Compound & Space group & System & Theory & Remark & Result & lab value \\
\hline
Ge$_{2}$SbTa & R3m, #160 & +3% biaxial strain in the (0001) plane, other dimensions held & r²SCAN+rVV10 & - & theoretical E$_{gap}$ 0.00 eV & - \\
Ba$_{2}$O$_{9}$SrTi$_{3}$ & Cmmm, #65 & -2.25% uniaxial strain along [001], other dimensions held & PBE & - & E$_{strained}$ − E$_{unstrained}$ 6.690 meV/atom; σ$_{uniaxial}$ (tensile > 0) -7.363 GPa & - \\
AuBiNTl & R3m, #160 & at 3 GPa & PBE & - & density of states at the Fermi energy 0.663 states/eV per atom; ⟨v$_{F}$⟩ 6.824 10⁵ m/s & - \\
ordered Ba$_{0.5}$Sr$_{0.5}$HfO$_{3}$ & P4/mmm, #123 & +2% uniaxial strain along [010] & SevenNet-0 (machine-learned potential) & - & volume per atom 14.7 Å^3/atom & - \\
Pb$_{2}$Pt$_{3}$STe & R3m, #160 & -0.75% biaxial strain in the (0001) plane & PBEsol & - & near-Fermi-level density of states (DOS, window half-width ≈ 0.2 eV) 0.294 states/eV per atom & - \\
CSi$_{3}$ & R3m, #160 & -3% uniaxial strain along [0001] & r2SCAN & doubtful & E$_{strained}$ − E$_{unstrained}$ 13.03 meV/atom & - \\
MoO$_{6}$Te & P4/mbm, #127 & - & SevenNet-0 (machine-learned potential) & - & lowest zone-center optical phonon frequency (negative if imaginary) -238.7 1/cm & - \\
EuTe & Fm-3m & - & revPBE+U & doubtful & near-Fermi-level density of states (DOS, window half-width ≈ 0.2 eV) 0.037 states/eV per atom; spin polarization near E$_{F}$ 99.75 % & - \\
Al$_{2}$O$_{6}$TiY & P$\bar{3}$m1, #164 & - & LDA & doubtful: the average over energy may be far from the value at the Fermi level itself, and can even change the other way & near-Fermi-level density of states (DOS, window half-width ≈ 0.2 eV) 0.327 states/eV per atom & - \\
GaSb & F-43m & on the lattice of InSb & MACE-MPA-0 (machine-learned potential) & - & polycrystalline P-wave velocity 2.945 km/s; S-wave velocity of the polycrystalline material 2.040 km/s; elastic Debye temperature θ$_{D}$ 199.8 K & unstrained GaSb (F-43m): longitudinal speed of sound 4.26 km/s (298 K), transverse speed of sound 2.52 km/s, Debye temperature 266 K \\
Al$_{2}$Ga$_{2}$Sr & Imm2, #44 & - & PBEsol & - & near-Fermi-level density of states (DOS, window half-width ≈ 0.2 eV) 0.229 states/eV per atom & - \\
Pb8S3Se3Te2 & Pm & - & rev-vdW-DF2 & - & theoretical smallest valence-to-conduction band gap at the same k-point 0.417 eV & - \\
ordered InTe$_{0.5}$Se$_{0.25}$S$_{0.25}$ & P3m1, #156 & P3m1 order with 12% unlike pairs & MACE-MPA-0+D3(BJ) (machine-learned potential) & - & volume per atom 32.0 Å^3/atom & - \\
GeIr$_{3}$PdSi$_{3}$ & Pm, #6 & on the lattice of PdNi3GeSi3 & PBEsol & - & near-Fermi-level density of states (DOS, window half-width ≈ 0.2 eV) 0.298 states/eV per atom & - \\
CoNi3Si8 & Cmmm & +2% uniaxial strain along [001] & r2SCAN & - & near-Fermi-level density of states (DOS, window half-width ≈ 0.4 eV) 0.186 states/eV per atom & - \\
ordered In$_{0.2}$Ga$_{0.8}$As & Imm2, #44 & on the lattice of InGa4P5 & PBE & - & theoretical E$_{gap}$ 0.74 eV & In0.2Ga0.8As (alloy, F-43m): band gap 1.13 eV (film, 300 K, direct, epitaxial single crystal on (100) GaAs, n = 1e17 to 1e18 cm-3, electroreflectance) \\